Computed values

Compound  Space group  Method  Debye temperature derived from elastic moduli [K]
cubic Zr2RuRh  Fm-3m, cubic  PBEsol  281.9
CdV2O6  Amm2  PBEsol  236.6
rhombohedral VFeO3  R3c, rhombohedral  PET-OMat-S (machine-learned potential)  601.4
rhombohedral Ba3Lu4O9  R32, rhombohedral  PBEsol  345.4
PdCu2Ga  P4/mmm  PBEsol  329.6
orthorhombic Al4NP3  Amm2, orthorhombic  GFN1-xTB (tight binding)  479.7
orthorhombic La3SbAs2  Immm, orthorhombic  HSE06  269.8
rhombohedral Y2Sc2InN5  R3m, rhombohedral  PBEsol  628.8